compound; space group; case; theory; remark; result
Au; Fm-3m; free-standing 0.71 nm thick (111) film, 3 atomic layers, with 6.8 H atoms/nm² adsorbed in an ordered layer on the top face, 300 K, current along [1-21]; PBEsol on rescaled r²SCAN geometries; not checked against measurements; "ballistic conductance per unit width for a Fermi level shift of -0.2 eV 6.81 G₀/nm; ballistic conductance per unit width for a Fermi level shift of -0.1 eV 7.38 G₀/nm; ballistic conductance per unit width for a Fermi level shift of +0.1 eV 5.88 G₀/nm; ballistic conductance per unit width for a Fermi level shift of +0.2 eV 5.84 G₀/nm"
Ni; Fm-3m; free-standing 0.8 nm thick (111) film, 4 atomic layers, 300 K, current along [10-1]; PBEsol; not checked against measurements; "ballistic conductance per unit width for a Fermi level shift of -0.2 eV 16.9 G₀/nm; ballistic conductance per unit width for a Fermi level shift of -0.1 eV 17.0 G₀/nm; ballistic conductance per unit width for a Fermi level shift of +0.1 eV 17.0 G₀/nm; ballistic conductance per unit width for a Fermi level shift of +0.2 eV 16.7 G₀/nm"
NbAs; I41md; free-standing 2.95 nm thick (001) film, 20 atomic layers, unlike faces with the top one Nb-terminated, with 8.3 F atoms/nm² adsorbed in an ordered layer on the top face, 300 K, current along the less conductive in-plane <100> axis; PBEsol on rescaled r²SCAN geometries; not checked against measurements; "ballistic conductance per unit width for a Fermi level shift of -0.2 eV 10.2 G₀/nm; ballistic conductance per unit width for a Fermi level shift of -0.1 eV 8.02 G₀/nm; ballistic conductance per unit width for a Fermi level shift of +0.1 eV 4.84 G₀/nm; ballistic conductance per unit width for a Fermi level shift of +0.2 eV 5.27 G₀/nm"
diplatinum silicide; I4/mmm, #139; free-standing 2.96 nm thick (101) film, atomic layers: 27, termination: Pt on Si (both faces), unrelaxed first interlayer spacing: 0.82 Å, temperature: 300 K, current direction: [010]; PBEsol + non-self-consistent spin-orbit coupling on rescaled r²SCAN geometries; not checked against measurements; "ballistic conductance per unit width for a Fermi level shift of -0.2 eV 14.9 G₀/nm; ballistic conductance per unit width for a Fermi level shift of -0.1 eV 14.6 G₀/nm; ballistic conductance per unit width for a Fermi level shift of +0.1 eV 14.9 G₀/nm; ballistic conductance per unit width for a Fermi level shift of +0.2 eV 15.3 G₀/nm"
TiSi2; Fddd; free-standing 0.62 nm thick (010) film, with a the shortest axis and c the longest, 9 atomic layers, both faces Si-terminated and cut 0.72 Å above the next Ti layer, with 4.9 O atoms/nm² adsorbed in an ordered layer on the top face, 300 K, current along [10-1]; r2SCAN; "not checked against measurements; very sensitive to the Fermi level"; "conductance per unit width in the ballistic limit 1.63 G₀/nm; ballistic conductance normalised to cross-sectional area 0.205 ×10¹⁵ S/m²; area-normalized ballistic conductance relative to bulk 0.351; electrical conductivity normalized to the bulk value for the same constant relaxation time 0.105; ballistic conductance ratio G/G_clean (same crystallographic direction) 0.440"